First-principles data

| Crystal | Space group | Functional | Density of states at the Fermi energy [per eV per atom] |
|---|---|---|---|
| tetragonal AlIn$_3$Mg$_{12}$ | P4/mmm, No. 123 | r2SCAN | 0.37 |